[PET-OMat-S (machine-learned potential)] Cu3LiNi8 (space group P-3m1): θ_D^el = 450.3 K
[r²SCAN] Ru2O5 (space group C2/m): θ_D^el = 456.7 K
[PET-OMat-S (machine-learned potential)] SnCdBeSiP4 (space group I-4): θ_D^el = 392.3 K
[DFT-LDA] AgSrO2 (space group P4/mmm): θ_D^el = 420.9 K